When the band of the umbrella of CH3 bonded to Si (3 modes per cell) at the reacting site after the step O-H* + SiMe3(NMe2) → O-SiMe3* + HNMe2 on hydroxylated monoclinic ZrO2(001), with 7.5 bridging OH per nm² (1.1 nm² cell) is calculated with r²SCAN+rVV10 (remark: such values missed their lab check in r2SCAN+rVV10; the product may have lower forms), the harmonic wavenumber (intensity-weighted mean) is 1255 cm-1 and the harmonic wavenumber with D in place of H is 1001 cm-1. We ran r²SCAN on Ga at the Cu/TiN coincidence phase boundary with (111) planes facing each other and N-terminated TiN (solute coverage 1 atom per 0.66 nm², 4:3 coincidence cell, 30° rotation, TiN strained -2.4% and -2.4%) (remark: not checked against measurements; an idealized interface, with no sites tried inside the TiN) and found that its segregation energy from a substitutional site in bulk Cu (negative if bound) (most stable site) is 0.02 eV. We ran RPBE//rev-vdW-DF2 on the elementary step CH2CO* + * → CH2C* + O* on Ir(100) and found that its activation barrier from the adsorbed reactant is 0.83 eV and its energy of the transition state relative to the gas-phase reactant is -0.52 eV. When the reaction Rh(MeCp)(chd)* → Rh(cyclo[C(CH2)CHCHCHCH])(chd)* + H* on Rh(111) precovered with 7.6 CO per nm² (1.57 nm² cell, chd: 1,3-cyclohexadiene) is calculated with harmonic transition-state theory on RPBE//rev-vdW-DF2 (remark: any barrier to entering the layer is left out; may be too fast, as any rise to the separated fragments isn't counted), the log10 of the reaction probability per collision from the gas (300 °C, if the layer doesn't block it) is -16.5. We ran DD-PBE0 on HSE06 geometries on the vacancy–vacancy complex (V_{C}–V_{C}) in diamond (C) (charge -1, spin 1/2, about Cs symmetry, nucleus: C with 4 C at 1.54 to 1.55 Å, 2.46 Å from the atom with the most spin, mean of 4 alike) (remark: may be spin-contaminated) and found that its isotropic ¹³C hyperfine coupling a is 26.6 MHz, its axial ¹³C hyperfine coupling b (A∥ = a + 2b) is 3.47 MHz and its net spin on the atom (in its Voronoi cell) is 0.027 electrons. When thermal-mode ALD Mo on Mo(111) (precursor: MoO2Br2, co-reactant: B2H6) (doses: 10 Pa for 2 s then 100 Pa for 10 s, with 5 s purges) is calculated with a mean-field microkinetic model on r²SCAN+rVV10//rev-vdW-DF2 (worse than guessing on published processes) (remark: this model missed its lab check; a real surface may go on oxidising; saturation is unsure, as dense layers rebuild the surface; no growth of Mo, with solid B6O favoured; that may be false, as this functional puts deposition too far uphill), the net Mo growth per cycle (200 °C) is 0.00 atoms/nm². When intact adsorbed SiH2(NHtBu)2 on bare Si(100) p(2×2) surface with tilted dimers (θ = 0.42 nm⁻²) is calculated with r²SCAN on r²SCAN+rVV10 geometries (remark: at best metastable, as a reacted form is lower), the shift of the vacuum level by the adsorbate (relative to the adsorbate-free surface) is -0.80 eV. We ran r²SCAN on P21/c ZrO2 with C substituting on 3.12% of anion sites, charge-balanced by O vacancies at 3.12% site concentration (Zr32C2O60 periodic cell, no epitaxial constraint, relaxed lattice) (remark: not checked against measurements) and found that its shortest edge of the pseudocubic cell is 5.175 Å, its middle edge of the pseudocubic cell is 5.222 Å and its longest edge of the pseudocubic cell is 5.355 Å. We ran RPBE on rescaled r²SCAN geometries on a freestanding NW (wire axis ∥ [100], D = 0.46 nm) of W2N (I41/amd, #141) (6 atoms per unit cell, composition W4N2) (remark: this method missed its lab check on elements' work functions; run without spin, though it may be magnetic) and found that its work function is 3.44 eV. When N2(ads) → 2 N(ads) on Al/Co-terminated CoAl(110), Al(CH3) precoverage 5.5 nm⁻² (in-plane cell area 0.91 nm²) is calculated with RPBE//rev-vdW-DF2 (remark: not checked against measurements), the reaction energy (each species adsorbed separately) is 0.64 eV. When Hf on Ga's site next to In on Ga's site in β-Ga2O3 (C2/m) (charge +1, on the Ga site with 6 O at 1.94 to 2.07 Å, atom: Hf with 6 O at 2.01 to 2.15 Å, part of the defect) is calculated with r²SCAN ΔSCF (remark: such values missed their lab check, which had only other elements; the frozen core may make Hf's shifts 10 to 20% too large), the core-level Hf 4f binding-energy shift (relative to Hf on Ga's site at charge +1) is 0.00 eV, the initial-state part of the Hf 4f shift (relative to Hf on Ga's site at charge +1) is 0.00 eV and the final-state (screening) part of the Hf 4f shift (relative to Hf on Ga's site at charge +1) is 0.00 eV. When F trapped at a vacancy of C in Ta2AlC (P63/mmc) (F next to 3 Ta and 3 Al, including the vacancy's formation, F taken from HF with release of H2, removed C referred to the pure element) is calculated with RPBE on rescaled r²SCAN geometries (remark: not checked against measurements; a site further from the vacancy may bind it more), the solution energy (without zero-point energy) is 3.86 eV and the solution energy (with zero-point energy from r2SCAN) is 3.82 eV. We ran HSE on a Si dangling bond (backed by two Si and one Ge, a centre of the Pb family) with added O near the interface of SiO2 on Si0.75Ge0.25(001) strained to Si (0.9 Å into the Si0.75Ge0.25 from interface 1) (remark: one site in one model; the site was built around H, so may be tight; a lower structure may be missing; the passivant also bonds to other atoms; includes a wider rearrangement of the stack; its rebonding leaves an atom further out short of a bond; not checked against measurements) and found that its binding energy (positive if bound) relative to a free O atom (charge 0 before and after) is 7.42 eV, its binding energy (positive if bound) relative to a free O atom (charge -1 before and after) is 7.10 eV, its binding energy (positive if bound) relative to a free O atom (Fermi level at mid-gap of Si0.75Ge0.25) is 7.42 eV and its binding energy (positive if bound) relative to a free O atom (Fermi level at the CBM of Si0.75Ge0.25) is 7.10 eV. When a bilayer of α-In2Se3-type Al2Te3 (fourfold side down) on α-In2Se3-type Al2Te3 (fourfold side up) in AcBbA AbBcA stacking (sites lettered from the bottom, anions in capitals) is calculated with optB86b-vdW (remark: not checked against measurements; sensitive to the choice of valence shells), the energy relative to AcBbA BcCaB stacking is 89.27 meV per unit cell and the interlayer spacing between the facing atomic planes is 4.224 Å. When Pd on Si's site in 4H-SiC (P63mc) (4H polytype, charge -2, spin 1, on the hexagonal site of Si, about C3v symmetry, nucleus: Si with 4 C at 1.81 to 1.91 Å, 3.1 Å from the atom with the most spin, mean of 3 alike) is calculated with DD-PBE0 on HSE06 geometries (remark: the ground state is unsure; the isotropic part lacks core polarization), the isotropic ²⁹Si hyperfine coupling a is 5.59 MHz and the axial ²⁹Si hyperfine coupling b (A∥ = a + 2b) is -0.37 MHz. We ran HISS on an N dangling bond (backed by three Ga) near the interface of HfO2 on GaN(0001) (1.2 Å into the GaN from interface 2, the N face, (000-1), of GaN against HfO2, total charge 0, reaction: N-H → bare N + H on a nearby anion) (remark: one path at one site in one model; not checked against measurements) and found that its forward barrier is 2.28 eV, its reverse barrier is 0.63 eV and its reaction energy (final less initial state) is 1.65 eV. We ran ωB97X-D3(BJ) on gaseous Ta(CH3)3(NH2)Cl and found that its dipole moment is 3.55 D. When wurtzite GaN with 12.5% Li and 25% Zr on the cation sublattice (zero stress, one Ga30Zr12Li6N48 SQS supercell, coherent switching path through the planar layered-hexagonal structure) is calculated with HSE06 on r²SCAN+rVV10 geometries (remark: not checked against measurements), the switching barrier is 147.3 meV per formula unit. We ran r²SCAN on the RuTi(111) surface (Pm-3m, #221) (Ti atom 1.56 Å below the topmost atom on the Ti-terminated side of a relaxed 15.9 Å thick (1×1) slab, other side Ru-terminated, cleaved between planes 0.89 Å apart) (remark: r2SCAN probably overstates the clean faces' magnetism) and found that its outward displacement from the bulk site is 0.07 Å, its lateral displacement from the bulk site is 0.00 Å, its Bader charge is 1.31 e, its shortest Ti-Ru distance is 2.605 Å and its atomic magnetic moment is 0.00 μB. We ran LAK on r²SCAN geometries on an O atom (bonded to 2 In and 2 Zn at 2.03 to 2.16 Å) in amorphous oxide of In and Zn in the atomic ratio 2:1 (defect-free quenched configuration #7) (remark: such values missed their lab check; a learned potential made the glass) and found that its quadrupole coupling C_Q of ¹⁷O is -2.65 MHz. When the reaction Zr* + 4 F* + 2 H(Me2amd)(g) → Zr vacancy + ZrF2(Me2amd)2(g) + 2 HF(g) (Me2amd = N,N'-dimethylacetamidinate) at a top Zr atom (originally bonded to 6 F; already out on the surface, 6.4 Å from its lattice site) on fluorine-terminated m-ZrO2(-111) with a F surface density of 18.0 nm⁻² (1.33 nm² cell of a rebuilt version of the surface) is calculated with HSE06-D3(BJ)//r²SCAN+rVV10 (remark: r2SCAN+rVV10 missed its lab check on which materials etch; the last uptake includes an O atom's return to its site; the surface has many rebuilt forms, and lower ones may exist; the surface is metastable, as it has a lower form), the overall reaction energy per atom removed is 3.16 eV. We ran r²SCAN with semicore states on a Zn atom (bonded to 4 O at 1.94 to 2.07 Å) in amorphous oxide of In and Zn in the atomic ratio 5:1 (defect-free quenched configuration #3) (remark: such values missed their lab check; a learned potential made the glass) and found that its quadrupole coupling C_Q of ⁶⁷Zn is -13.8 MHz. We ran r²SCAN on an In atom (bonded to 6 O; 2.52 Å from the defect) at interstitial H (charge +1; as a hydroxyl; nearest metals Zn at 2.4 Å, Zn at 2.5 Å, In at 2.5 Å, Ga at 2.7 Å and In at 2.7 Å) in amorphous In-Ga-Zn oxide (In:Ga:Zn = 2:1:3) (remark: not checked against measurements; a learned potential made the glass; includes a lasting rearrangement of the glass; without the cell's charged background, about 0.2 eV higher per unit of positive charge; with the core hole its sign may differ) and found that its initial-state In 1s binding-energy shift (relative to its element's mean in the defect-free film) is -0.14 eV and its initial-state In 1s binding-energy shift (relative to the same atom without the defect) is -0.25 eV. We ran B3LYP-D4/C-PCM on the first transition state in the aqueous cleavage of the Si-O bond of Si(OH)-O at a corner of the cube Si8O12, whose other corners bear H (a cluster model of SiO2) by HF2⁻ (3 further explicit waters, etchant at 1 mol/L, associative path; at this point: Si-F forms) and found that its Si-O distance (bond to the leaving group) is 1.635 Å, its magnitude of the imaginary frequency is 171 cm-1, its Si-F distance (forming bond) is 2.205 Å and its angle between the forming bond and the bond to the leaving group is 82 degrees.